Calculated properties

ωB97M-V//ωB97X-D3(BJ) gives the fragmentation pathway [TaCl2I]⁺ → TaClI + [Cl]⁺ (gas phase) (remark: not checked against measurements; a ground state's spin is unsure) a 0 K dissociation energy of 10.43 eV.

r2SCAN+rVV10 predicts that a single K adatom on suspended graphene containing a H-passivated divacancy, one H on each of its 4 edge atoms (where it lands) (remark: this method missed its lab check) has a perpendicular distance from the mid-plane of the sheet of 2.54 angstrom.

HSE06 on r2SCAN+rVV10 geometries predicts that a 5-layer stack of MoS2 in AbA CaC AbA BcB CaC stacking (sites lettered from the bottom, anions in capitals) (remark: not checked against measurements) has a CBM at K vs. vacuum (top surface) of -4.372 eV, a proportion of the conduction-band-edge state localised in layer 1 from the bottom of 0.00 %, a proportion of the conduction-band-edge state localised in layer 2 from the bottom of 100 %, a proportion of the conduction-band-edge state localised in layer 3 from the bottom of 0.00 %, a proportion of the conduction-band-edge state localised in layer 4 from the bottom of 0.00 % and a proportion of the conduction-band-edge state localised in layer 5 from the bottom of 0.00 %.

optB88-vdW//rev-vdW-DF2 gives the elementary step C2H5* → CH3* + CH2* on IrAl(110) with mixed Al/Ir termination (remark: not checked against measurements) a ΔE of reaction with adsorbates at infinite separation of 0.46 eV.

harmonic transition-state theory on RPBE//rev-vdW-DF2 predicts that *Rh(C2H5)Cl2 + *H → *RhCl2 + *C2H6 on the mixed Al/Rh-terminated RhAl(110) surface has a log10 of the forward reaction rate per site in s⁻¹ at unit coverages and 200 °C of 5.0, a log10 of the forward reaction rate per site in s⁻¹ at unit coverages and 300 °C of 6.5, a log10 of the forward reaction rate per site in s⁻¹ at unit coverages and 400 °C of 7.6 and a lg(k_rev/s⁻¹) at 300 °C, site-normalised, unit coverages of 0.6.

r2SCAN+rVV10 predicts that the reaction C4H12NSi* + H2 → C4H13NSi + H* at a full inhibitor layer of bis(dimethylamino)dimethylsilane (bound by SiMe2(NMe2)2 + H* → SiC4H12N* + C2H7N; 1.8 per nm²) on amorphous Al2O3 with 7.2 OH per nm² (1.11 nm² cell) (remark: one patch of a glass that a learned potential made; the slab has a lower form) has a product-state length of the newly formed H–O bond of 0.96 angstrom.

HSE06-D3(BJ)//r2SCAN+rVV10 gives the reaction Hf(NMe2)4 → Hf(NMe2)3* + NMe2* (with further changes of bonds; Hf(NMe2)4 = tetrakis(dimethylamido)hafnium) on ZnO(0001) (wurtzite, hydroxylated, bridging OH 5.6/nm²) (1.08 nm² cell) (remark: r2SCAN+rVV10 missed its lab check on barriers; crowded by its periodic images; the polar slab has an unscreened field; the saddle may be that of another motion) a TS energy relative to separated reactants of -3.07 eV.

LAK on r2SCAN geometries gives an H atom (of a hydroxyl; nearest O at 0.974 and 2.10 Å; its O has In at 2.18 Å (which has 6 O), In at 2.35 Å (6 O), In at 2.36 Å (6 O)) at interstitial H (charge +1; as a hydroxyl; nearest metals In at 2.7 Å, In at 2.8 Å, In at 2.9 Å, In at 2.9 Å and In at 3.0 Å) in amorphous oxide with a metal composition of In:Ga:Zn = 2:3:1 (remark: such values missed their lab check, which had only other elements; a learned potential made the glass) a ²H C_Q of 0.273 MHz and an asymmetry parameter η of the electric field gradient tensor of 0.07.